Simulation summary

Calculations on La5PAs4 [Immm] with PBEsol yield a lowest ω_opt(Γ) (< 0 if imaginary) of 63.12 1/cm. Calculations on Ni4InSn6 [I-42m] with PBEsol yield a lowest ω_opt(Γ) (< 0 if imaginary) of 18.43 1/cm. Calculations on tetragonal Rh₈Ru [I4/mmm] with PBEsol yield a lowest ω_opt(Γ) (< 0 if imaginary) of 150.1 1/cm. Calculations on hexagonal PtY₂As₂ [P6₃mc] with PBEsol yield a lowest ω_opt(Γ) (< 0 if imaginary) of 50.88 1/cm. With PBEsol, we obtain for orthorhombic BiLaTe [Pnma] a lowest ω_opt(Γ) (< 0 if imaginary) of 41.54 1/cm. Calculations on tetragonal Pt₇MnSi₂ [I4/mmm] with PBEsol (remark: not the ground state) yield a lowest ω_opt(Γ) (< 0 if imaginary) of 63.99 1/cm. Calculations on RuIrCu [P4/nmm] with PBEsol yield a lowest ω_opt(Γ) (< 0 if imaginary) of 81.75 1/cm. With PET-OMAD-S (machine-learned potential), we obtain for tetragonal GaMg₄Ba₅ [P4/mmm] a lowest ω_opt(Γ) (< 0 if imaginary) of 29.73 1/cm.